DFT results

aniline adsorbed on fluorinated anatase TiO2(001), with 4.7 terminal F per nm², coverage 0.78 per nm², intact by HSE06-D3//r²SCAN+rVV10 (remark: not checked against measurements; the real surface's reconstruction is left out) => ΔE_ads (negative means binding) -1.34 eV
EtOH adsorbed on Si(111), with one F on each top Si atom, associative (non-dissociative) adsorption at 0.87 nm⁻² by RPBE-D3//r²SCAN+rVV10 (remark: not checked against measurements; an idealized termination) => ΔE_ads (negative means binding) -0.19 eV
HF* on O-precovered Ru(0001), 13.8 O nm⁻², slab area 1.02 × 10⁻¹⁴ cm² per cell by optB88-vdW//rev-vdW-DF2 (remark: the same calculation in rev-vdW-DF2 missed its lab check on clean surfaces) => binding energy to the surface (negative if bound) -0.25 eV, adsorption energy relative to that on the clean surface (positive = destabilized) -0.02 eV
CH3CCH adsorbed on Al-terminated NiAl(100) by r²SCAN+rVV10//rev-vdW-DF2 (remark: the same calculation in rev-vdW-DF2 missed its lab check) => binding energy to the surface (negative if bound) -2.96 eV, formation energy w.r.t. CH4(g) + H2(g) 2.35 eV
Si3H8 adsorbed on Si-terminated PtSi(011) (axes b < a < c) precovered with 3.8 CH3 per nm², slab area 1.58 × 10⁻¹⁴ cm² per cell by rev-vdW-DF2 (remark: this method missed its lab check on clean surfaces) => binding energy to the surface (negative if bound) -0.53 eV, adsorption energy relative to that on the clean surface (positive = destabilized) -0.05 eV
MoBr4 adsorbed on Si-terminated Mo3Si(110) precovered with 7.4 Br per nm², 1.35 nm² cell by RPBE//rev-vdW-DF2 (remark: the same calculation in rev-vdW-DF2 missed its lab check on clean surfaces) => binding energy to the surface (negative if bound) 0.26 eV
EtNH2 adsorbed on bare monoclinic HfO2(-111), associative (non-dissociative) adsorption at 0.76 nm⁻² by RPBE-D3//r²SCAN+rVV10 => ΔE_ads (negative means binding) -1.48 eV
SiCl4 adsorbed on Ru/Si-terminated CsCl-type RuSi(110) precovered with 3.1 PF3 per nm², 0.97 nm² cell by optB88-vdW//rev-vdW-DF2 (remark: the same calculation in rev-vdW-DF2 missed its lab check on clean surfaces) => binding energy to the surface (negative if bound) -0.59 eV, adsorption energy relative to that on the clean surface (positive = destabilized) -0.09 eV
SiH3Cl adsorbed on Si-terminated tetragonal MoSi2(112) precovered with 1.8 C6H6 per nm², slab area 1.65 × 10⁻¹⁴ cm² per cell by rev-vdW-DF2 (remark: this method missed its lab check on clean surfaces) => binding energy to the surface (negative if bound) -0.43 eV
cyclic C(CHCHO)CHCHCHCH adsorbed on the Rh(100) surface by rev-vdW-DF2 (remark: this method missed its lab check) => binding energy to the surface (negative if bound) -4.91 eV, energy of formation from H2O(g), CH4(g) and H2(g) 5.23 eV
SiH3(NiPr2) over fluorinated c-Y2O3(111) (bixbyite, 3.1 F_br per nm²), associative (non-dissociative) adsorption at 0.52 nm⁻² by ωB97M-V//r²SCAN+rVV10 (remark: not checked against measurements) => ΔE_ads (negative means binding) -1.40 eV
MoCl5 on clean Cu(100), associative (non-dissociative) adsorption at 0.99 nm⁻² by vdW-DF2 (remark: the same calculation in r2SCAN+rVV10 missed its lab check) => ΔE_ads (negative means binding) -2.35 eV
Al(C2H5)3 adsorbed on the Al-terminated (110) face of Al3Ti after preadsorption of 2.9 CH3CH(CH3)O species per nm², slab area 1.4 × 10⁻¹⁴ cm² per cell by optB88-vdW//rev-vdW-DF2 (remark: the same calculation in rev-vdW-DF2 missed its lab check on clean surfaces; an adsorbed state may be short-lived) => binding energy to the surface (negative if bound) -1.26 eV
atomic I on I-precovered Ir(111) (4.8 I/nm²), slab area 1.03 × 10⁻¹⁴ cm² per cell by r²SCAN+rVV10//rev-vdW-DF2 (remark: the same calculation in rev-vdW-DF2 missed its lab check on clean surfaces) => binding energy to the surface (negative if bound) -2.50 eV, adsorption energy relative to that on the clean surface (positive = destabilized) 0.85 eV
RuCp2 adsorbed on bare TaC(100), coverage 0.78 per nm², intact by vdW-DF2 (remark: the same calculation in r2SCAN+rVV10 missed its lab check; partly dissociated, with a bond stretched by over 18%) => ΔE_ads (negative means binding) -0.55 eV
atomic N adsorbed on diamond(111), with one H on each top C atom, at an adsorbate coverage of 1.14 per square nanometre by ωB97M-V//r²SCAN+rVV10 (remark: not checked against measurements; at best metastable, as a reacted form is lower in r2SCAN+rVV10) => ΔE_ads (negative means binding) -0.08 eV, adsorption energy relative to ½ N2 4.93 eV